Simulation summary

Au3AgIn in P3m1 by GGA-PBEsol (remark: doubtful) → D(E) averaged from about 0.4 eV below to about 0.4 eV above EF 0.310 states/eV per atom
Ga1 O6 Sc3 in R3, #146 by GGA-PBE → E_f -3.1 eV/atom
r-boron nitride in R3m, #160, 2D sheet, 5L by LDA → cleavage energy 0.2 J m⁻²
AlB2-type MgB2 in P6/mmm, (11-20) surface, 9.1 Å film by LDA → calculated E_gap 0.0 eV; vs experimental value: bulk MgB2 (P6/mmm): band gap = 0 eV (a metal, no gap)
GeSi2N4 in Pm, neutral N vacancy (site 1 of 8), 28-atom cell by GGA-PBEsol → mean outward relaxation of the nearest neighbours around the defect -0.104 Å, greatest distance moved by any host atom 0.293 Å
Cs4SnPb3Br12 in Im-3m by LDA → calculated E_gap 1.1 eV
Ba5 P4 (100) in Pnma, #62, film thickness 8.3 Å by HSE → calculated E_gap 1.0 eV
Al1 As2 Ga1 in P3m1, #156, neutral Al vacancy (site 2 of 3), 48-atom cell, chemical potentials of the pure elements by GGA-PBEsol → formation energy 3.6 eV
Al2 Ga4 N5 P1 in P3m1, #156, neutral N vacancy (site 5 of 5), 36-site supercell by GGA-PBE → mean outward relaxation of the nearest neighbours around the defect -0.019 Å, greatest distance moved by any host atom 0.298 Å
TaNb2MoAl12 in Pmmm, neutral Mo-on-Nb antisite, 32-atom cell, from the pure elements by PET-OMat-S (machine-learned potential) → formation energy 0.5 eV
Ti2TaVGe4Si4 in C222 by MS2 (remark: doubtful: it includes the strain energy of another functional's geometry) → energy of mixing ΔE_mix (reference states: TiTaGe2Si2 and TiVGe2Si2, both in space group F222) 1.632 meV per atom
InGaAl2O6 in Cm by GGA-PBEsol → cell length a 12.32 Å, unit-cell parameter b 3.067 Å, c lattice constant 5.889 Å
Ni4AuCuSn2 in R-3m, Co substituting for Ni (next to 3 Au, 1 Cu, 6 Ni and 4 Sn), 25% Co by r²SCAN → cell length a 4.249 Å, c lattice constant 20.95 Å, average bond length at the dopant site (14 nearest neighbors) 2.803 Å, atomic volume change ΔΩ/Ω0 -0.434 %
4Ha-niobium diselenide by GGA-PBEsol (remark: doubtful) → D(E) averaged from about 0.4 eV below to about 0.4 eV above EF 0.703 states/eV per atom
rubidium bromide (110) in Pm-3m, #221, film thickness 11.2 Å by PBE+D3(BJ) → calculated direct band gap 3.892 eV; vs experimental value: bulk RbBr (rocksalt, Fm-3m): band gap = 7.4 eV
BiSb3SSe5 in Cm by PBE+D3 (remark: doubtful: it includes the strain energy of another functional's geometry) → E_f -0.2 eV/atom
Al2 In1 N6 Sc3 in Cm, #8 by LDA → hole conductivity effective mass (directional harmonic mean) 0.362 mₑ
N1 Zr2 (001) in P42/mnm, #136, film thickness 6.6 Å by LDA → workfunction 3.3 eV
Ba1 Co1 O2 in P3121, #152 by r²SCAN → net spin moment 0.8 μB/atom
Sc4Sb4Se8TeS3, sheet by LDA (remark: doubtful) → valence band maximum below the vacuum level 5.1 eV
Al2 Ba1 P2 (11-20) in P63/mmc, #194, film thickness 6.0 Å by GGA-PBE → ⟨dNN⟩ 2.508 Å, slab thickness between the outermost nuclei 4.741 Å, closest atom–atom distance 2.332 Å
theta-Al2Cu in I4/mcm by PBEsol+D3(BJ) → D(E) averaged from about 0.2 eV below to about 0.2 eV above EF 0.344 states/eV per atom
Cu1 Ru1 in R-3m, #166 by GGA-PBE → D(E) averaged from about 0.2 eV below to about 0.2 eV above EF 1.090 states/eV per atom, average vF 4.088 10⁵ m/s
As3 Ga1 In2 (100) in I-4m2, #119, film thickness 4.2 Å by GGA-PBEsol → valence band maximum below the vacuum level 5.1 eV
yttrium scandate in R3, #146 by SevenNet-0 (machine-learned potential) → cell volume per atom 14 Å^3/atom
gahnite (zinc aluminate) by MACE-MPA-0 (machine-learned potential) → ω_max(Γ) of the simulation cell 720.6 cm-1
alpha-cristobalite silica (001) in P41212, #92, film thickness 7.1 Å by GGA-PBE → ⟨dNN⟩ 1.589 Å, slab thickness between the outermost nuclei 6.268 Å, closest atom–atom distance 1.524 Å
Pt3Rh5 in I4/mmm by GGA-PBEsol → cell volume per atom 14 Å^3/atom
cubic diamond (carbon), substitutional B dopant, site fraction 1/54 by GGA-PBEsol → cell length a 3.561 Å, average bond length at the dopant site (4 nearest neighbors) 1.582 Å, atomic volume change ΔΩ/Ω0 0.583 %
LiAlO2 in P41212, (001) surface, 9.4 Å film by PBE+D3(BJ) (remark: doubtful: it includes the strain energy of another functional's geometry) → E_surf 1.9 J m⁻²
Ge1 Mo1 Si3 W1 in P4mm, #99, In replacing Ge, site fraction 1/4 by GGA-PBEsol → D(E) averaged from about 0.4 eV below to about 0.4 eV above EF 0.198 states/eV per atom
Td-tungsten ditelluride by r²SCAN+rVV10 → D(E) averaged from about 0.4 eV below to about 0.4 eV above EF 0.251 states/eV per atom